## Ru–(cyclic CH₂CHCHCHCHCH) fragment on the Ru(101̄1) surface
rev-vdW-DF2 results
remark: this method missed its lab check
formation energy (against Ru(s), CH4(g) and H2(g)): 4.82 eV

## O_i defect in amorphous In-Ga-Zn oxide, cation ratio In:Ga:Zn = 1:1:2, peroxo site, q = 0 geometry: d(O–Zn) = 2.01 Å, d(O–In) = 2.17 Å, d(O′–Zn) = 1.97 Å, d(O′–In) = 2.29 Å, E_F = E_C, vs. ½O₂
HSE06 results
remark: a learned potential made the glass; not checked against measurements, and a related check on crystals missed; one site in one model; includes a lasting rearrangement of the glass
formation energy (charge -2): -1.29 eV

## CCHCHCHCHCO adsorbate on Rh(111)
optB88-vdW//rev-vdW-DF2 results
remark: the same calculation in rev-vdW-DF2 missed its lab check
formation energy (against CH4(g), H2O(g) and H2(g)): 5.69 eV

## molecule of O₂ occupying an interstice of the amorphous InGaZnO₄ network, relative to O₂ gas with E_F at the conduction band minimum, for a void-adjacent site whose q = 0 configuration is triplet O₂ with neither O metal-bound
r2SCAN results
remark: a learned potential made the glass; not checked against measurements, and a related check on crystals missed; without dispersion; one site in one model
formation energy (charge 0): 0.66 eV
formation energy (charge -1): -0.14 eV
formation energy (charge -2): -0.09 eV

## CHCHCCHCH adsorbate on (021)-oriented C49 TiSi₂ terminated by its Si plane (lattice constants a < c < b)
optB88-vdW//rev-vdW-DF2 results
remark: the same calculation in rev-vdW-DF2 missed its lab check
formation energy (against CH4(g) and H2(g)): 4.60 eV

## vacant O site near the interface of SiO₂ on 4H-SiC (0001) and (000-1), 2.6 Å into the amorphous SiO2 from interface 1, the Si face, (0001), of 4H-SiC against SiO2, at a site bonded to 2 Si, Fermi level at the VBM of 4H-SiC, against O2 molecules
r2SCAN results
remark: one site in one model; not converged with the cell's size; not checked against measurements
formation energy (charge +2): 5.06 eV

## atomic O adsorbed on Si-terminated hexagonal MoSi2(10-11)
r²SCAN+rVV10//rev-vdW-DF2 results
remark: the same calculation in rev-vdW-DF2 missed its lab check
formation energy (against H2O(g) and H2(g)): -1.09 eV

## CH₃CH adsorbate on Mo(110)
optB88-vdW//rev-vdW-DF2 results
remark: the same calculation in rev-vdW-DF2 missed its lab check
formation energy (against CH4(g) and H2(g)): 0.84 eV